Simulation summary

Within MS0, ordered Mg0.6Zn0.4O (C2/m) is found to have a formation energy of -2.3 eV per atom.

Rb2AcYTeS3 (Pm) was studied in PBEsol, where its formation energy equals -1.8 eV per atom.